Crystal, Space group, Method, Mean Bader basin volume (Ni) [Å³], Mean Bader basin volume (Pd) [Å³], Mean Bader basin volume (Ga) [Å³]
NiPd8Ga2, C2/m, DFT (r2SCAN), 11.7, 15.7, 11.1